Calculated properties

Q: What does r²SCAN molecular dynamics give for one impact of a neutral 15 eV Ar atom on initially bare W(110), after adding 14.2 F per nm² (incident along the normal, aimed at a point 0.1 Å from the middle of the widest gap between the top atoms, on a line that passes 1.92 Å from F 1.6 Å above the top and 1.74 Å from F 1.2 Å above the top, slab at 0 K, depths below the host's highest atom, negative above it) (remark: one trajectory, not a mean)?
A: The instantaneous depth of the bombarding particle 55.1 fs into the trajectory is -1.61 Å, the instantaneous depth of the bombarding particle 69.2 fs into the trajectory is -2.17 Å, the instantaneous depth of the bombarding particle 82.9 fs into the trajectory is -2.81 Å, the instantaneous depth of the bombarding particle 96.1 fs into the trajectory is -3.45 Å and the instantaneous depth of the bombarding particle 109.1 fs into the trajectory is -4.08 Å.

Task: estimate the r²SCAN molecular dynamics result for one impact of a neutral 25 eV Kr atom on F-Si(100)(2×1) with one Si-F bond on each dimer atom (normal incidence, b = 1.31 Å and 0.63 Å to Si atoms at 2.5 Å and 3.9 Å below the top respectively, Ts = 0 K, depth counted from the highest atom of the host, positive below) (remark: one trajectory, not a mean).
Answer: instantaneous depth of the bombarding particle 1.3 fs into the trajectory -4.17 Å, instantaneous depth of the bombarding particle 9.8 fs into the trajectory -3.52 Å, instantaneous depth of the bombarding particle 18.4 fs into the trajectory -2.87 Å, instantaneous depth of the bombarding particle 27.2 fs into the trajectory -2.22 Å, instantaneous depth of the bombarding particle 36.1 fs into the trajectory -1.57 Å and instantaneous depth of the bombarding particle 45.1 fs into the trajectory -0.93 Å

Q: What does r²SCAN molecular dynamics give for one impact of a neutral 50 eV Ar atom on (101) face of α-cristobalite SiO2, hydroxylated with 4.9 single silanols per nm², then loaded with 4.9 HCl per nm² (normal incidence, aimed 0.1 Å from the highest Si atom, on a line passing 1.42 Å from Cl 2.3 Å above the top and 0.07 Å from H 0.8 Å above the top, slab at 0 K, depth measured below the host's highest atom, negative above it) (remark: one trajectory, not a mean)?
A: The instantaneous depth of the bombarding particle 0.8 fs into the trajectory is -5.68 Å, the instantaneous depth of the bombarding particle 5 fs into the trajectory is -5.03 Å, the instantaneous depth of the bombarding particle 9.2 fs into the trajectory is -4.38 Å, the instantaneous depth of the bombarding particle 13.4 fs into the trajectory is -3.74 Å, the instantaneous depth of the bombarding particle 17.7 fs into the trajectory is -3.12 Å and the instantaneous depth of the bombarding particle 22.4 fs into the trajectory is -2.52 Å.

Q: What does r²SCAN molecular dynamics give for one impact of a neutral 25 eV Ne atom on clean Mo(110) (at normal incidence, aiming point 0.1 Å from the highest Mo atom, line of incidence 0.10 Å from surface Mo and 1.47 Å from Mo at a depth of 2.1 Å, substrate at 0 K, depths relative to the highest substrate atom, positive into the substrate) (remark: one trajectory, not a mean)?
A: The instantaneous depth of the bombarding particle 28.7 fs into the trajectory is -2.03 Å, the instantaneous depth of the bombarding particle 34.7 fs into the trajectory is -2.67 Å and the instantaneous depth of the bombarding particle 40.8 fs into the trajectory is -3.31 Å.